{"formula": "Hf5Al2C3", "sg": "R-3m, no. 166", "case": "(0001) in-plane biaxial strain of -1.2%", "xc": "DFT-PBE", "remark": "doubtful", "mean density of states in a window of roughly ±0.2 eV centred on E_F [states/eV per atom]": 0.251}
{"formula": "WMoS4", "case": "sheet", "xc": "DFT-PBE", "E_vac − E_CBM [eV]": 4.1}
{"formula": "GaAl4P4As", "sg": "R3m, no. 160", "case": "P = 2 GPa", "xc": "DFT-r2SCAN", "a [Å]": 3.870, "cell parameter along the c axis [Å]": 47.40, "density [g/cc]": 3.051, "mean nearest-neighbor separation [Å]": 2.359, "minimum distance from P to its nearest neighbors [Å]": 2.351, "longest P–neighbour distance in the first coordination sphere [Å]": 2.364}
{"formula": "GaSb", "sg": "Pm-3m", "xc": "DFT-r2SCAN", "mean density of states in a window of roughly ±0.2 eV centred on E_F [states/eV per atom]": 0.513}
{"formula": "Sn2GeSiO8", "sg": "Pm, no. 6", "xc": "DFT-HSE06", "computed VBM–CBM gap [eV]": 3.3}
{"formula": "CoRuGeSi", "sg": "P21, no. 4", "xc": "PET-OMat-S (machine-learned potential)", "compression modulus [GPa]": 173}
{"formula": "Ta3NbC4", "sg": "Pmm2, no. 25", "case": "uniaxial strain ε = +0.5% along [001]", "xc": "DFT-PBE", "longest Nb–neighbour distance in the first coordination sphere [Å]": 2.289, "average transverse strain [%]": -0.107}
{"formula": "Si2CGe", "sg": "Pm, no. 6", "case": "P = 3 GPa", "xc": "DFT-PBEsol", "a [Å]": 5.729, "unit-cell edge length b [Å]": 3.429, "cell parameter along the c axis [Å]": 6.089, "density [g/cc]": 3.909, "mean nearest-neighbor separation [Å]": 2.037, "minimum distance from Si to its nearest neighbors [Å]": 1.904}